Simulation summary

GaCuS2 in P4/mmm, no. 123 by LDA -> density of states within about 0.2 eV of the Fermi level 0.356 states/eV per atom, mean Fermi velocity 7.312 10⁵ m/s
MnP-type NiSi in Pnma, no. 62, +0.8% biaxial strain parallel to (001) by LDA -> density of states within about 0.2 eV of the Fermi level 0.261 states/eV per atom
rock-salt BP by GGA-PBEsol -> density of states within about 0.2 eV of the Fermi level 0.374 states/eV per atom, mean Fermi velocity 10.94 10⁵ m/s, energy relative to the wurtzite structure 972.5 meV/atom
Cr2WTaP4 in Amm2, no. 38, at 6 GPa by GGA-PBEsol -> density of states within about 0.2 eV of the Fermi level 0.439 states/eV per atom
Mn2SiGe in P21 by GGA-PBE -> density of states within about 0.2 eV of the Fermi level 0.688 states/eV per atom, spin polarisation near the Fermi level -42.94 %, largest spin moment on one atom 1.123 μB
Ni6MoNb in P-6m2, no. 187, at 2.5 GPa by GGA-PBE -> density of states within about 0.2 eV of the Fermi level 0.683 states/eV per atom
Hg2Pb3Te5 in C2/m, no. 12, -1.2% biaxial strain parallel to (100) by GGA-PBEsol -> density of states within about 0.2 eV of the Fermi level 0.317 states/eV per atom, energy relative to the unstrained cell 1.536 meV/atom, mean in-plane stress, positive in tension -0.683 GPa
NiPd2IrGe4 in Pm, no. 6 by optB86b-vdW -> density of states within about 0.2 eV of the Fermi level 0.282 states/eV per atom
VSiC2 in P63mc, no. 186, uniaxially strained by -1.5% along [1-100] by GGA-PBEsol -> density of states within about 0.2 eV of the Fermi level 0.496 states/eV per atom, energy relative to the unstrained cell 2.582 meV/atom, uniaxial stress, positive in tension -5.058 GPa
VMnO4 in Cmmm, no. 65 by r²SCAN -> density of states within about 0.2 eV of the Fermi level 0.275 states/eV per atom, spin polarisation near the Fermi level 99.96 %, largest spin moment on one atom 3.090 μB
IrPdGeSi in Pmn21, no. 31 by GGA-PBEsol -> density of states within about 0.2 eV of the Fermi level 0.213 states/eV per atom
FeSe in P63/mmc, no. 194 by GGA-PBEsol -> density of states within about 0.2 eV of the Fermi level 1.039 states/eV per atom, mean Fermi velocity 2.774 10⁵ m/s, spin polarisation near the Fermi level -37.11 %, largest spin moment on one atom 1.783 μB